First-principles data

We ran a mean-field microkinetic model on optB88-vdW//rev-vdW-DF2 (worse than guessing on published processes) on AB-type thermal ALD of Ru on Ru(0001) (A = CpRu(CO)2Me, B = NH₃) (doses: 10 Pa for 2 s then 100 Pa for 10 s, with 5 s purges) (remark: this model missed its lab check; the model has no sink for the precursor's carbon, so any that stays limits growth; no growth of Ru, with solid C favoured; that may be false, as this functional puts deposition too far uphill) and found that its net Ru gain per ALD cycle at a substrate temperature of 100 °C is 0.00 atoms/nm², its net Ru gain per ALD cycle at a substrate temperature of 200 °C is 0.00 atoms/nm² and its net Ru gain per ALD cycle at a substrate temperature of 300 °C is 0.00 atoms/nm².